{"formula": "HfO2", "sg": "Pca21", "case": "Mg on Hf's site next to Si on Hf's site, charge -3, spin 1/2, about C1 symmetry, nucleus: Hf with 7 O at 2.08 to 2.21 Å, 3.3 Å from the atom with the most spin", "xc": "DD-PBE0 on HSE06 geometries", "remark": "the electron may be partly the host's own; the isotropic part lacks core polarization", "A_iso(¹⁷⁷Hf) [MHz]": 8.38, "dipolar ¹⁷⁷Hf hyperfine coupling constant T (A∥ = a_iso + 2T) [MHz]": 0.65}